DFT results

With DFT-PBEsol, we obtain for Ca₆MgCd₃Al₂ in I4mm (remark: without LO-TO splitting) a highest zone-center phonon frequency of 221 cm-1.
Calculations on NiAl₂ in Fm3̄m with DFT-PBEsol yield a phonon-limited resistivity at 300 K of 5.1 μΩ cm.
With DFT-PBEsol, we obtain for ScRu₂P₂ in I4/mmm a phonon-limited resistivity at 300 K of 19.1 μΩ cm.
Calculations on TaNbWSi₆ in P2 with DFT-HSE06 yield a density of states within about 0.2 eV of the Fermi level of 0.191 states/eV per atom.